Computed values

Al6La2PtSi4 (space group R-3m, #166) by r²SCAN → reflectance (450 nm) 48 %, reflectance (550 nm) 46 %, reflectance (633 nm) 52 %, reflectance (650 nm) 52 %
CoMn5Ta6 (space group Immm, #71) by r²SCAN → mean Bader charge (Ta) 0.77 e, mean Bader charge (Mn) -0.76 e, mean Bader charge (Co) -0.82 e
AuO8RbSe2 (space group C2/m, #12) by r²SCAN → distance to the next valence band 0.41 eV
Br4LiMgTl (space group P21/m, #11) by r²SCAN+rVV10 → nearest neighbours (Mg–Br) 2.48 Å, nearest neighbours (Li–Br) 2.52 Å, nearest neighbours (Tl–Br) 3.31 Å
ZrPt5Zn4 (space group P4/mmm) by r²SCAN → states at Fermi level with spin-orbit coupling 0.41 per eV per atom, cohesive energy with spin-orbit coupling 4.39 eV/atom
Ag2Y6Zn (space group Immm, #71) by r²SCAN → volume 27.2 Å³/atom
Ga2LaPt3 (space group P6/mmm, #191) by r²SCAN → electrons per atom (filled shells, La 5d) 2.0, band centre from the Fermi level (filled shells, La 5d) -3.27 eV, electrons per atom (filled shells, La 4f) 0.2, band centre from the Fermi level (filled shells, La 4f) -2.42 eV, electrons per atom (filled shells, Pt 5d) 8.9, band centre from the Fermi level (filled shells, Pt 5d) -3.94 eV
In3Mg8Sn2 (space group Cmmm, #65) by r²SCAN → colour CIELAB (L*) 85, colour CIELAB (a*) -1, colour CIELAB (b*) -5, colour CIELAB (C*) 5
AlCrFe2 (space group P4mm, #99) by r²SCAN → volume 12.4 Å³/atom
Pt4Ti11Zn9 (space group Cmmm, #65) by r²SCAN → volume 15.7 Å³/atom
Mg5Ag2In (space group I4/mcm) by r²SCAN → field gradient Vzz (Ag) -6.42 ×10²¹ V/m², field gradient's asymmetry (Ag) 0.05, field gradient Vzz (In) 5.79 ×10²¹ V/m², field gradient's asymmetry (In) 0.00, quadrupole coupling size (In) 108 MHz, highest NQR line (In) 18.0 MHz
Rb3Ac2NpSe6 (space group C2/m) by r²SCAN+rVV10 → effective density of valence states at 300 K 1.4e+20 per cm³, distance to the next valence band of its spin 0.07 eV, distance to the valence top of the other spin 1.37 eV
Cl6LiRb2Ti (space group C2/m, #12) by r²SCAN+U+rVV10 shifted to the HSE06 gap → refractive index at 589 nm (at 18° from a) 1.76, refractive index at 589 nm (along b) 1.77, refractive index at 589 nm (at 18° from c) 1.79
Ag2As2Na2Sr (space group R-3m, #166) by r²SCAN → energy of formation -0.63 eV/atom
Al2Ga5Zn2 (space group P-1, #2) by r²SCAN → resistivity times mean free path along worst axis 9.99 ×10⁻¹⁶ Ω m²
Pt6Rh2Ru (space group C2/m, #12) by r²SCAN → states at Fermi level with spin-orbit coupling 1.42 per eV per atom, cohesive energy with spin-orbit coupling 5.28 eV/atom
Ag2CdCl6Na2 (space group C2/m, #12) by r²SCAN → energy above hull 13 meV/atom, cohesive energy 2.88 eV/atom, density 3.80 g/cm³
AgPd9Y2 (space group P4/mmm, #123) by r²SCAN → interband ε2 (0.5 eV) 55, interband ε2 (0.75 eV) 30, interband ε2 (1 eV) 25, interband ε2 (1.25 eV) 20, interband ε2 (1.5 eV) 19, interband ε2 (2 eV) 16
C10H13NO2S (space group P-1) by r²SCAN+rVV10 → elastic constant (C44) 9.2 GPa, elastic constant (C55) 6.6 GPa, elastic constant (C66) 6.4 GPa, elastic constant (C14) 0.3 GPa, elastic constant (C15) -1.5 GPa, elastic constant (C16) 0.5 GPa
O14PW4 (space group P212121, #19) by r²SCAN+U → net moment 0.05 μB/atom
Mg5CdO6 (space group C2/m) by r²SCAN → electron density of states mass 0.34 m_e, effective density of conduction states at 300 K 5e+18 per cm³, distance to the next conduction band 3.53 eV, hole mass 1.3 m_e, hole density of states mass 1.7 m_e, effective density of valence states at 300 K 5.7e+19 per cm³
Ga4Ru5Zr (space group P4/mmm, #123) by r²SCAN → electrons per atom (filled shells, Ga 4p) 2.0, band centre from the Fermi level (filled shells, Ga 4p) -3.82 eV
Br6NaPuRb2 (space group P21/c, #14) by r²SCAN+rVV10 → energy of formation -1.96 eV/atom
FeMn4V3 (space group P4/mmm, #123) by r²SCAN → states at the Fermi level 0.67 per eV per atom
Ce3N2O (space group Immm, #71) by HSE → calculated band gap 0.00 eV
BiInSn2 (space group Fm-3m, #225) by r²SCAN+rVV10 → mean Bader charge (In) 0.12 e, mean Bader charge (Sn) -0.02 e, mean Bader charge (Bi) -0.07 e
YNiPdSn (space group F-43m) by r²SCAN → colour CIELAB (L*) 79, colour CIELAB (a*) -4, colour CIELAB (b*) 22, colour CIELAB (C*) 22
Hf4MnPd (space group P4/mmm) by r²SCAN → energy of formation -0.25 eV/atom
Bi4SnY5 (space group I4/m, #87) by r²SCAN+rVV10 → energy of formation -1.04 eV/atom
CsGeO2RbSe (space group C2/m, #12) by r²SCAN → r2SCAN gap without the coupling 3.21 eV
Na4MgIn3 (space group P-4m2) by r²SCAN → width of hyperbolic range 0.00 eV, mean interband ε2 from 800 to 2500 nm 20
C18H18O5 (space group C2) by r²SCAN+rVV10 → electron mass (at 6° from a) 4.6 m_e, electron mass (along b) 8.5 m_e, electron mass (at 6° from the normal to the ab plane) 24 m_e